Calculated properties

We ran r²SCAN+rVV10 on 6R-Se₂Ta and found that its square root of the c-axis mean-square displacement (MSD) of Ta at 298 K is 0.089 Å, its Ta RMS displacement ⊥ c at 298 K is 0.076 Å, its square root of the c-axis mean-square displacement (MSD) of Se at 298 K is 0.085 Å and its Se RMS displacement ⊥ c at 298 K is 0.079 Å. We ran r²SCAN on Ba2BiInS5 (Cmc21) and found that its refractive index for light polarized along the a axis is 2.642, its index of refraction for b-polarized light is 2.448 and its refractive index for polarisation parallel to the c-axis is 2.405. When CoSb2O6 (P42/mnm) is calculated with r²SCAN+U, the percentage change in lattice constant a for a volume change of 1% is 0.40 and the per cent change in c-axis length for a unit-cell volume change of 1 per cent is 0.20. When BaGa₂O₄ (barium gallium oxide) (Ama2) is calculated with r²SCAN, the percentage change in lattice constant a for a volume change of 1% is 0.41, the percent change in lattice parameter b per 1% change in volume is 0.16 and the per cent change in c-axis length for a unit-cell volume change of 1 per cent is 0.44. When ordered Ge₀.₅Si₀.₅O₂ (P3₁21) is calculated with r²SCAN, the average electronic dielectric constant is 2.60, the average total dielectric constant (electronic + ionic) is 5.2, the average polar phonon energy is 82 meV and the average phonon energy ⟨ħω⟩ is 62 meV. When Ge₂MgNiO₆ (C2/c) (at 600 K) is calculated with r²SCAN+U, the frequency ω at which the normalized cumulative κ_L reaches 50% is 61 cm⁻¹ and the frequency ω at which the normalized cumulative κ_L reaches 90% is 196 cm⁻¹. We ran r²SCAN on TmNiBi intermetallic (F-43m) and found that its phonon free energy F_ph(50 K) is 22 meV/atom, its phonon free energy F_ph(100 K) is 17 meV/atom, its phonon free energy F_ph(200 K) is -7 meV/atom, its phonon free energy F_ph(298 K) is -43 meV/atom, its phonon free energy F_ph(600 K) is -197 meV/atom and its phonon free energy F_ph(1000 K) is -461 meV/atom. We ran r²SCAN+rVV10 on C₈H₂₀Br₂CoO₆ (P-1) and found that its magnetization is 0.10 T. When Sr₃ScIrO₆ (strontium scandium iridium oxide) (R-3c) (at 300 K) is calculated with r²SCAN, the median MFP of heat-carrying phonons is 25 nm, the median v_g (heat carriers) is 3.0 km s⁻¹ and the median heat-carrier lifetime is 7.7 ps. When CsTiF4 (P4/nmm) (at 300 K) is calculated with r²SCAN+U, the median MFP of heat-carrying phonons is 1.6 nm, the median v_g (heat carriers) is 2.3 km s⁻¹ and the median heat-carrier lifetime is 0.48 ps. When Nb₃O₂₄P₆Sc (R3) is calculated with r²SCAN, the elastic constant C11 is 147 GPa, the elastic constant C12 is 40.4 GPa, the elastic constant C13 is 49.0 GPa, the elastic constant C33 is 63.9 GPa, the elastic constant C44 is 51.0 GPa and the elastic constant C14 is -12.2 GPa. We ran r²SCAN+U+rVV10 on VF₄ (vanadium fluoride) (P2₁/c) and found that its root-mean-square displacement of V along one axis at 0 K is 0.042 Å and its root-mean-square displacement of F along one axis at 0 K is 0.067 Å. When mobile electrons in BaFSbSe₂ (P-1) is calculated with r²SCAN+SOC, the S (900 K, doping 1e+18 cm⁻³) is -636 μV/K, the S (900 K, doping 1e+19 cm⁻³) is -440 μV/K, the S (900 K, doping 1e+20 cm⁻³) is -252 μV/K and the S (900 K, doping 1e+21 cm⁻³) is -114 μV/K. When mobile electrons in Na₂O₈PdSe₂ (P-1) is calculated with HSE06+SOC (remark: The electrons are so heavy that they may hop rather than move in bands, which the calculation assumes), the largest ratio of power factor to scattering time at 300 K is 9.2 ×10¹⁰ W/(m K² s), the largest ratio of power factor to scattering time at 600 K is 14 ×10¹⁰ W/(m K² s) and the largest ratio of power factor to scattering time at 900 K is 14 ×10¹⁰ W/(m K² s). When AlCr₂VO₆ (aluminum chromium vanadium oxide) (R3) (at 300 K) is calculated with r²SCAN+U, the third-order force as a percentage of the second-order force for classical thermal displacements is 13, the four-phonon share of heat-carrying phonon scattering in per cent is 2 and the percentage of lattice thermal conductivity from wave-like tunnelling is 1. When ZnNi₂IrO₆ (zinc nickel iridium oxide) (R3) (at 600 K) is calculated with r²SCAN+U, the frequency ω at which the normalized cumulative κ_L reaches 50% is 61 cm⁻¹ and the frequency ω at which the normalized cumulative κ_L reaches 90% is 135 cm⁻¹. When CsBa₂Cr₂F₁₁ (cesium barium chromium fluoride) (I4/mmm) is calculated with r²SCAN+U and HSE06, the frequency of the highest polar LO mode is 648 cm⁻¹. When EuIr₄In₂Ge₄ (europium iridium indium germanide) (I-42m) is calculated with PBEsol+U (remark: signs depend on the cell's orientation), the piezoelectric matrix element e14 (stress-charge form) is 0.35 C/m² and the piezoelectric matrix element e36 (stress-charge form) is -0.01 C/m². We ran r²SCAN+SOC on electrons in BaZnTe2O7 (Ama2) and found that its S (300 K, doping 1e+18 cm⁻³) is -611 μV/K, its S (300 K, doping 1e+19 cm⁻³) is -413 μV/K, its S (300 K, doping 1e+20 cm⁻³) is -214 μV/K and its S (300 K, doping 1e+21 cm⁻³) is -37 μV/K. We ran r²SCAN on BiScO₄ (bismuth scandium oxide) (Cmmm) and found that its rms vibrational amplitude of Bi in the a direction at 298 K is 0.056 Å, its rms displacement of Bi along the b axis at 298 K is 0.071 Å, its square root of the c-axis mean-square displacement (MSD) of Bi at 298 K is 0.050 Å, its rms vibrational amplitude of Sc in the a direction at 298 K is 0.071 Å, its rms displacement of Sc along the b axis at 298 K is 0.070 Å and its square root of the c-axis mean-square displacement (MSD) of Sc at 298 K is 0.062 Å. We ran r²SCAN on HgIn₄P₄S (R3m) and found that its Kurtz–Perry effective second-harmonic generation coefficient d_KP is 73.9 pm/V, its maximum second-order NLO coefficient d for co-polarized fundamental and SH waves is 104 pm/V and its Miller δ is 0.121 pm/V. We ran HSE on ErAgSn intermetallic (P6₃mc) and found that its S (undoped, τ ∝ 1/DOS, 300 K) is 6 μV/K, its S (undoped, τ ∝ 1/DOS, 600 K) is 14 μV/K and its S (undoped, τ ∝ 1/DOS, 900 K) is 18 μV/K. We ran r²SCAN+rVV10 on PtGeS3 (C2/m) (at 600 K) and found that its third-order force as a percentage of the second-order force for classical thermal displacements is 22, its four-phonon share of heat-carrying phonon scattering in per cent is 19 and its percentage of lattice thermal conductivity from wave-like tunnelling is 1. When holes in Bi2(CO3)3 (I213) is calculated with r²SCAN+SOC, the S (600 K, doping 1e+18 cm⁻³) is 738 μV/K, the S (600 K, doping 1e+19 cm⁻³) is 540 μV/K, the S (600 K, doping 1e+20 cm⁻³) is 344 μV/K and the S (600 K, doping 1e+21 cm⁻³) is 155 μV/K.